Computed values

When Au3Tl2Te2 [I213] is calculated with G0W0@r2SCAN, the lifetime of electrons at 2 eV by G0W0 is 6.1 fs, the inelastic mean free path of electrons at 2 eV by G0W0 is 2.2 nm, the inelastic mean free path of electrons at 5 eV by G0W0 is 1.21 nm, the lifetime of holes at 2 eV by G0W0 is 21.2 fs and the inelastic mean free path of holes at 2 eV by G0W0 is 5.8 nm.